Calculated properties

Calculations on Ta on Hf's site in monoclinic HfO2 in P21/c (charge 0, spin 1/2, about C1 symmetry, nucleus: O with 1 Ta at 2.14 Å and 3 Hf at 2.17 to 2.27 Å, 2.14 Å from the atom with the most spin) with hybrid DFT (HSE06) yield an isotropic ¹⁷O hyperfine coupling a of 1.61 MHz, an axial ¹⁷O hyperfine coupling b (A∥ = a + 2b) of -3.90 MHz, a quadrupole coupling eQVzz/h of ¹⁷O of -1.16 MHz, a field-gradient asymmetry η of 0.61, a net spin on the atom (in its Voronoi cell) of 0.039 electrons and a net p spin on the atom (in its PAW sphere) of 0.008 electrons.
Calculations on the point defect V_O in alpha-quartz SiO2 in P3_221, no. 154 (charge +1, spin 1/2, about C1 symmetry, nucleus: O with 2 Si at 1.61 Å, 3.58 Å from the atom with the most spin) with PBEsol on HSE06 geometries (remark: this charge is never the stable one) yield an isotropic ¹⁷O hyperfine coupling a of -3.75 MHz, an axial ¹⁷O hyperfine coupling b (A∥ = a + 2b) of -0.66 MHz, a quadrupole coupling eQVzz/h of ¹⁷O of -5.15 MHz and a net spin on the atom (in its Voronoi cell) of 0.011 electrons.